Computed values

formula & space group & system & theory & remark & result \\
\hline
surface reaction HCOOH* → HCO* + OH* on Ru(0001) precovered with 1.3 (Cp)/nm² & - & cell cross-section 1.59 nm^2 & RPBE//rev-vdW-DF2 & the clean surface's cell may differ in width & coverage-induced shift of the transition-state energy from its clean-surface value, both relative to the gas phase 0.06 eV \\
the reaction MoOCl4* → MoCl4* + O* on Mo(321) precovered with 7.2 Cl per nm² & - & 1.11 nm² cell & harmonic transition-state theory on rev-vdW-DF2 & this method missed its lab check on clean surfaces' barriers; the layer rearranges into a higher form than its reference, and a lower one may exist; an adsorbed state may be short-lived; it may split as it lands; further bonds break past the saddle & log10(k$_{rev}$/s⁻¹) at 300 °C, per site at unit coverages -0.8 \\
step in which adsorbed CCHCH$_{2}$O and adsorbed O react to give adsorbed CCHCHO and adsorbed OH on Pt(111) & - & - & rev-vdW-DF2 & not checked against measurements & reaction energy with each species adsorbed separately -0.56 eV \\
amorphous Si3N4 with 4.3 NH2 and 4.3 NH per nm² & - & C atom (in C11H20O2; bonded to 4 C; C-C 1.53 to 1.57 Å) of reacted 2,2,6,6-tetramethyl-3,5-heptanedione (enol) (inserted into a surface Si-N bond), coverage 0.43 per nm² & r²SCAN ΔSCF on r²SCAN+rVV10 geometries & its lab check passed, but had no case like this; one small patch, and a learned potential made the glass; the surface is metastable, as it has a lower form; other products may be lower & C 1s BE (vs. E$_{vac}$ of the adsorbate-free surface, one-point calibration to experiment) 289.02 eV \\
anatase TiO2 (I41/amd) with H on 1.56% of the O sites (9.1×10²⁰ cm⁻³) & - & periodic array of neutral dopants, at the undoped r2SCAN lattice, no spin-orbit coupling & TASK on r²SCAN geometries & the same calculation in HSE06 missed its lab check & E$_{F}$ relative to the VB edge 3.378 eV; m*$_{opt}$ (electrons) 0.970 mₑ; unscreened Drude plasma energy 1.14 eV \\
monoclinic HfO$_{2}$ & - & complex formed by a Sc atom occupying a Hf lattice site and a vacant O site (ScHf–VO), charge +1, on the O site with 3 Hf at 2.04 to 2.14 Å, atom: Hf with 6 O at 2.02 to 2.15 Å, 2.3 Å from the defect & PBEsol ΔSCF on r²SCAN geometries & such values missed their lab check, which had only other elements; the frozen core may make Hf's shifts 10 to 20% too large & Hf 4f core-electron binding energy shift (ΔCEBE) relative to the pristine lattice 0.40 eV \\
ordered Hf$_{0.5}$Zr$_{0.5}$O$_{2}$ & P$\bar{1}$, no. 2 & Be atom occupying a Hf lattice site (BeHf), atomically ordered alloy & DD-RSH-CAM & - & trap level E$_{t}$ − E$_{v}$ (2+/+) 1.85 eV; trap depth E$_{c}$ − E$_{t}$ (2+/+) 4.67 eV \\
AlF$_{3}$ & - & Al PKA, 176-atom α-AlF$_{3}$ supercell at 0 K, 6-fold F-coordinated recoil atom, v ∥ [0.3 0.7 -1 0.59], 9° to the nearest bond, b = 0.3 Å for the F atom 1.8 Å ahead, one trajectory, T$_{recoil}$ = 67.5 eV & DFT (r2SCAN) & not checked against measurements & excess energy of the relaxed damaged cell over the undamaged cell 5.46 eV \\